Calculated properties

NaAgInF6 (P42nm, No. 102); DFT (r2SCAN); first-neighbor distance r(In–F): 2.05 Å; first-neighbor distance r(Ag–F): 2.11 Å; first-neighbor distance r(Na–F): 2.17 Å
Rb2NbSBr5 (I4mm, No. 107); r2SCAN+rVV10; first-neighbor distance r(Nb–S): 2.19 Å; first-neighbor distance r(Nb–Br): 2.57 Å; first-neighbor distance r(Rb–Br): 3.65 Å
K3Gd(C2O4)3·3H2O (P-1, No. 2); r2SCAN+rVV10; first-neighbor distance r(H–O): 0.97 Å; first-neighbor distance r(C–O): 1.24 Å; first-neighbor distance r(Gd–O): 2.40 Å; first-neighbor distance r(K–O): 2.65 Å
Y3O2(SeO3)2Cl (Pnma, No. 62); DFT (r2SCAN); first-neighbor distance r(Se–O): 1.67 Å; first-neighbor distance r(Y–O): 2.20 Å; first-neighbor distance r(Y–Cl): 2.98 Å
Ti2Ir5Pt (Pbam, No. 55); DFT (r2SCAN); first-neighbor distance r(Ti–Ir): 2.68 Å; NN Ir–Ir separation: 2.71 Å; first-neighbor distance r(Ir–Pt): 2.73 Å
Y4Ga2Sn5 (P2/m, No. 10); DFT (r2SCAN); NN Ga–Ga separation: 2.47 Å; first-neighbor distance r(Ga–Sn): 2.69 Å; NN Sn–Sn separation: 2.93 Å; first-neighbor distance r(Y–Ga): 3.11 Å
BaScSe2F (P4/mmm, No. 123); DFT (r2SCAN); first-neighbor distance r(Sc–F): 2.08 Å; first-neighbor distance r(Sc–Se): 2.68 Å; first-neighbor distance r(Ba–Se): 3.39 Å
Sr5Pd2Ag (I4/mcm, No. 140); DFT (r2SCAN); NN Pd–Pd separation: 2.84 Å; first-neighbor distance r(Sr–Pd): 3.22 Å; first-neighbor distance r(Sr–Ag): 3.54 Å
Ba2MgF6 (P21/c); DFT (r2SCAN); first-neighbor distance r(Mg–F): 1.96 Å; first-neighbor distance r(Ba–F): 2.62 Å
CsRb2TaPo4 (I-42m); r2SCAN+rVV10; first-neighbor distance r(Ta–Po): 2.71 Å; first-neighbor distance r(Rb–Po): 3.63 Å; first-neighbor distance r(Cs–Po): 3.77 Å
KRaCuF6 (P312, No. 149); DFT (r2SCAN); first-neighbor distance r(Cu–F): 1.90 Å; first-neighbor distance r(K–F): 2.54 Å; first-neighbor distance r(Ra–F): 2.70 Å
CsTiF5 (Immm, No. 71); DFT (r2SCAN); first-neighbor distance r(Ti–F): 1.83 Å; first-neighbor distance r(Cs–F): 2.94 Å
Zr2O(AsO4)2 (Cmce, No. 64); DFT (r2SCAN); first-neighbor distance r(As–O): 1.65 Å; first-neighbor distance r(Zr–O): 1.95 Å
Ba2Mg (P4/mmm, No. 123); DFT (r2SCAN); first-neighbor distance r(Ba–Mg): 3.79 Å; NN Ba–Ba separation: 4.36 Å
silver antimony diselenide (AgSbSe2) (Cm, No. 8); r2SCAN+rVV10; first-neighbor distance r(Sb–Se): 2.53 Å; first-neighbor distance r(Ag–Se): 2.70 Å
C6H14N4O6Zn (P-1); r2SCAN+rVV10; first-neighbor distance r(N–H): 1.01 Å; first-neighbor distance r(C–H): 1.09 Å; first-neighbor distance r(C–O): 1.24 Å; first-neighbor distance r(Zn–O): 1.96 Å
NbOTe4Cl4 (P-1, No. 2); r2SCAN+rVV10; first-neighbor distance r(Nb–O): 1.77 Å; first-neighbor distance r(Nb–Cl): 2.37 Å; NN Te–Te separation: 2.66 Å
K2CdO2 (Pbcn, No. 60); DFT (r2SCAN); first-neighbor distance r(Cd–O): 2.19 Å; first-neighbor distance r(K–O): 2.65 Å
Li2ZnGe (F-43m, No. 216); DFT (r2SCAN); first-neighbor distance r(Li–Ge): 2.64 Å; NN Li–Li separation: 2.64 Å; first-neighbor distance r(Li–Zn): 2.64 Å
Tl3BeCl5 (I4/mcm); r2SCAN+rVV10; first-neighbor distance r(Be–Cl): 2.03 Å; first-neighbor distance r(Tl–Cl): 3.14 Å
GdThPd2 (Amm2); DFT (r2SCAN); first-neighbor distance r(Gd–Pd): 2.98 Å; NN Pd–Pd separation: 3.00 Å; first-neighbor distance r(Th–Pd): 3.00 Å
Li2CaThCl8 (P-1, No. 2); r2SCAN+rVV10; first-neighbor distance r(Li–Cl): 2.32 Å; first-neighbor distance r(Th–Cl): 2.65 Å; first-neighbor distance r(Ca–Cl): 2.67 Å
CaMgPd (P-62m, No. 189); DFT (r2SCAN); first-neighbor distance r(Mg–Pd): 2.79 Å; first-neighbor distance r(Ca–Pd): 3.05 Å
Y3RhPt2InSn2 (Amm2, No. 38); DFT (r2SCAN); first-neighbor distance r(Rh–Sn): 2.71 Å; first-neighbor distance r(Rh–In): 2.79 Å; first-neighbor distance r(Pt–Sn): 2.87 Å; first-neighbor distance r(Y–Pt): 2.99 Å
C15H20Cl2N2Ru (P-1, No. 2); r2SCAN+rVV10; first-neighbor distance r(H–C): 1.08 Å; NN C–C separation: 1.35 Å; first-neighbor distance r(N–C): 1.36 Å; first-neighbor distance r(Ru–C): 2.06 Å; first-neighbor distance r(H–Cl): 2.34 Å; first-neighbor distance r(Ru–Cl): 2.43 Å
HoPdAl (Pnma); DFT (r2SCAN); first-neighbor distance r(Pd–Al): 2.58 Å; first-neighbor distance r(Ho–Pd): 2.82 Å
germanium ditelluride (GeTe2) (C2/c, No. 15); r2SCAN+rVV10; first-neighbor distance r(Ge–Te): 2.60 Å
RuTa3S6 (P6322, No. 182); DFT (r2SCAN); first-neighbor distance r(Ru–S): 2.39 Å; first-neighbor distance r(Ta–S): 2.46 Å
CaCoZn11 (C2/m); DFT (r2SCAN); first-neighbor distance r(Co–Zn): 2.50 Å; NN Zn–Zn separation: 2.50 Å; first-neighbor distance r(Ca–Zn): 3.10 Å
Zr2Fe (I4/mcm); DFT (r2SCAN); NN Fe–Fe separation: 2.60 Å; first-neighbor distance r(Zr–Fe): 2.80 Å
Tl2HgGe2Cl6 (P-1); r2SCAN+rVV10; first-neighbor distance r(Ge–Cl): 2.34 Å; first-neighbor distance r(Tl–Cl): 3.01 Å; first-neighbor distance r(Hg–Ge): 3.07 Å
Fr2NaCmBr6 (Fm-3m, No. 225); r2SCAN+rVV10; minimum Cm–Br interatomic distance: 2.83 Å; first-neighbor distance r(Na–Br): 2.85 Å; first-neighbor distance r(Fr–Br): 4.02 Å